DFT results

(001) monoclinic Na3ScF6 surface, 12.2 Å film; DFT-PBEsol; γ_surf: 0.4 J m⁻²
(001) tetragonal U2RuC2 surface (I4/mmm), 18.5 Å film; DFT-r2SCAN (remark: doubtful); γ_surf: 1.9 J m⁻²